Calculated properties

RPBE//r2SCAN+rVV10 gives NiAl (110) surface, bare before adsorption, with 13.0 × 10¹⁴ F atoms/cm² adsorbed (surface area of 0.92 nm² per cell) (remark: a rebuilt layer, which a real surface needn't reach; r2SCAN+rVV10 missed its lab check on level shifts) a work function of 4.30 eV and a change in surface work function compared with the surface before modification of -0.32 eV.

LDA on r2SCAN+rVV10 geometries predicts that a free-standing (001) slab of monoclinic (P21/c) Hf<sub>0.5</sub>Zr<sub>0.5</sub>O<sub>2</sub> with 6 cation layers (cations ordered in alternating Hf and Zr planes, 1 NH<sub>3</sub> per surface, in-plane cell area 27 Å²) (remark: not checked against measurements) has an E<sub>surf</sub> (mean of both faces, relative to the crystal and free NH3 at 0 K) of 0.69 J m-2, an energy with respect to the bulk monoclinic (P21/c) phase and isolated NH<sub>3</sub> at 0 K of 189.8 meV per cation, a bulk energy of the parent phase with respect to monoclinic P21/c bulk of 0.3 meV per cation and a binding energy per adsorbed NH<sub>3</sub> relative to the pristine film (negative for favorable binding) of -2.027 eV.

ωB97M-V//ωB97X-D3(BJ) gives gaseous Mo(PhEt)(CO)3 (name: tricarbonyl(ethylbenzene)molybdenum) (remark: not checked against measurements) a vertical ionization potential of 7.20 eV, an adiabatic ionisation potential (AIP) of 6.83 eV, an adiabatic EA of 0.20 eV and a vertical detachment energy (VDE) of the anion of 0.89 eV.

transition-state theory on rev-vdW-DF2//r2SCAN+rVV10 gives the reaction Si(nBu)(OH)3 → C4H11O3Si* + H* (by O-H scission, opening one of the surface's Si-O bonds; Si(nBu)(OH)3 = butyltrihydroxysilane) on methylated amorphous SiO<sub>2</sub> as a model for SiOCH, with 2.8 Si–CH<sub>3</sub> nm⁻² and 1.4 OH nm⁻² (at a gas pressure of 10 Pa, in a 1.45 nm² simulation cell) (remark: this method missed its lab check on sticking probabilities; one patch of a glass that a learned potential made; the slab may have a lower form) an Arrhenius activation energy for reaction from the adsorbed state (250 °C) of 0.89 eV, a log10[k(250 °C)/s⁻¹] for the adsorbed precursor state reacting of 3.9, a log k<sub>b</sub> (base 10, backward reaction, s⁻¹) at 250 °C of 2.4 and a log10 of the forward rate per site in s⁻¹ at 250 °C, ignoring the reverse reaction of -2.5.

HSE06-D3(BJ)//r2SCAN+rVV10 with a CCSD(T) cluster correction predicts that the etch step (*Si)3Si(CH3) + HF(g) → (*Si)2SiF(CH3) + *SiH (HF breaking the Si-Si back bond) on CH<sub>3</sub>-terminated Si(111) (one CH<sub>3</sub> per top-layer Si) (simulation cell of 1.15 nm²) (remark: r2SCAN+rVV10 missed its lab check on barriers; a lower path may exist) has an energy barrier from the adsorbed reactants to the transition state of 2.66 eV, an E<sub>TS</sub> (relative to separated reactants) of 2.55 eV and a backward activation energy E<sub>a</sub>,b of 2.32 eV.

LAK on r2SCAN geometries predicts that an O atom (bonded to 3 In and 1 Ga; 3.43 Å from the defect) at an O vacancy (charge 0; the missing O was bonded to 2 In, 1 Ga and 1 Zn; nearest metals Ga at 1.7 Å, Zn at 1.7 Å, In at 2.5 Å, In at 3.0 Å and Ga at 3.5 Å) in amorphous In-Ga-Zn oxide (In:Ga:Zn = 5:1:3) (remark: such values missed their lab check; a learned potential made the glass) has a NQCC C_Q for ¹⁷O of 2.13 MHz.

PBEsol ΔSCF on r2SCAN+rVV10 geometries gives an O atom (bonded to O, and to 2 Ir of the surface) of intact adsorbed O2 on (2×2) phase of fcc-site O on Ir(111) at 1/4 ML coverage (at a coverage of 0.98/nm²) (remark: not checked against measurements) an O 1s BE shift from O with 2 bonded H neighbors in H<sub>2</sub>O vapor (WF of the adsorbate-free surface added) of -2.58 eV.

PBE0-D3(BJ) gives the gas-phase reaction Ag(hfac)(CNMe) → Ag(hfac) + CNMe (CNMe: methyl isocyanide, hfac: hexafluoroacetylacetonato) (remark: not checked against measurements) a bond dissociation enthalpy at 298 K of 150.6 kJ/mol and a reaction entropy at 298 K and 1 bar of 131 J/(mol K).

DFT (r2SCAN) gives AlPd (P2<sub>1</sub>3) (remark: not checked against measurements) a Schottky formation energy per f.u. (isolated vacancies) of 3.44 eV, an energy to form two complementary antisites, unbound and far apart of 3.14 eV, a palladium vacancy-interstitial pair formation energy, defects far apart of 5.06 eV and an aluminum vacancy-interstitial pair formation energy, defects far apart of 5.54 eV.

TASK on r2SCAN geometries gives InGaZnO4 (R3m) with Ge on 11.1% of the In sites (1.4×10²¹ cm⁻³) (crystal with Ga and Zn in separate layers, periodic array of neutral dopants, at the undoped r2SCAN lattice, no spin-orbit coupling) (remark: the same calculation in HSE06 missed its lab check) a Fermi energy measured from the top of the valence band of 3.695 eV, an increase in the optical absorption threshold energy of 1.039 eV, an electron Drude effective mass of 0.479 m₀ and an unscreened plasma frequency of 1.98 eV.

transition-state theory on optB88-vdW//r2SCAN+rVV10 predicts that MoCl5 adsorbed on m-HfO<sub>2</sub>(-111) with surface chlorine in both bridging (6.9 nm⁻²) and terminal (2.3 nm⁻²) positions (at a gas pressure of 10 Pa, in a 1.31 nm² simulation cell) (remark: not checked against measurements; includes the strain of a crowded layer) has a log10 of the equilibrium fractional coverage by the intact molecule at 250 °C, ignoring reactions of -7.6.

hybrid DFT (HSE06) predicts that Y migration by the vacancy mechanism in bixbyite In2O3 (Ia-3) (path: the lowest for long-range travel, on In's site, paired with a vacancy of In, charge -3) (remark: a rival form or path lies close; not checked against measurements) has an activation volume for migration (positive when the barrier increases with pressure) of -0.2 Å³, a biaxial strain sensitivity of the activation energy for migration, (001) plane, tension positive, signed minimum over orientations of -159 meV/%, a strain derivative of the migration barrier for biaxial strain in the (001) plane (tensile positive), maximum over orientations of 165 meV/%, a smallest signed change in migration barrier per unit tensile strain over all orientations, uniaxial stress along [110] of -61 meV/% and a largest (most positive) strain coefficient of the migration energy among orientations, under uniaxial tension along [110] of 101 meV/%.

RPBE on r2SCAN geometries gives interstitially incorporated Ti in amorphous TaC (largest-void insertion with ionic relaxation, mean of the per-site values) (remark: the same calculation in r2SCAN missed its lab check; a learned potential made the glass; the glass settled further at some sites; other atoms move most in some hops; single hops understate the barrier to diffusion) a lowest single-hop migration barrier of 2.18 eV and a saddle-point solution energy of the lowest-barrier hop vs. bulk Ti of 0.17 eV.

a collision-limit estimate on ωB97M-V//PBE0-D3(BJ) predicts that the gas-phase reaction Hf(OH)(OMe)3 → Hf(OMe)3 + OH (remark: not checked against measurements) has an upper limit of log10 k∞ (k∞ in s⁻¹) at 200 °C of -41.0, an upper limit of log10 k∞ (k∞ in s⁻¹) at 300 °C of -30.6 and an upper limit of log10 k∞ (k∞ in s⁻¹) at 400 °C of -23.3.

scalar-relativistic r2SCAN gives an isolated neutral Ni–Ni atom pair (different orbitals for different spins, lowest state found) a net unpaired electron count at an internuclear distance of 0.25 Å of 4, a net unpaired electron count at an internuclear distance of 0.4 Å of 2, a net unpaired electron count at an internuclear distance of 0.45 Å of 0.00, a net unpaired electron count at an internuclear distance of 0.5 Å of 2, a net unpaired electron count at an internuclear distance of 0.6 Å of 2 and a net unpaired electron count at an internuclear distance of 0.7 Å of 2.

RPBE//rev-vdW-DF2 predicts that SiH<sub>3</sub>Br* dissociation to SiH<sub>2</sub>Br* + H* at the (110) surface of molybdenum (remark: it probably has a faster way to split; no saddle was found on the path) has a barrier along the proposed path, relative to the adsorbed reactant of 0.00 eV and an E<sub>max</sub> of the proposed path vs. gas-phase reactant of -1.83 eV.